DFT results

| compound | system | method | remark | core-level W 4f7/2 binding energy (from the Fermi level, calibrated to one measured line) [eV] | core-level W 4f7/2 binding-energy shift (relative to the substrate's own line) [eV] | initial-state part of the W 4f7/2 shift (relative to the substrate's own line) [eV] | final-state (screening) part of the W 4f7/2 shift (relative to the substrate's own line) [eV] |
|---|---|---|---|---|---|---|---|
| adsorbate-free W (110) facet | surface W atom (bonded to 10 W, and to Cl and Mo of the adsorbate; level with the adsorbate-free surface's top heavy atom; one of 2 alike) beside reacted MoO2Cl2 (split into ClMoO2 (on W) and Cl (on W)), 0.88 nm⁻² coverage | r2SCAN ΔSCF on r2SCAN+rVV10 geometries | its lab check passed, but had no case like this; other products may be lower | 31.14 | -0.25 | -0.12 | -0.13 |